Simulation summary

* Ba2CuUO6 (I4/m): HSE06 calculated smallest valence-to-conduction band separation at the same k-point 3.16 eV
* CdIn2GeN4 (I-42m), (001) surface: r2SCAN (remark: may be polar) surface energy σ 1.70 J/m^2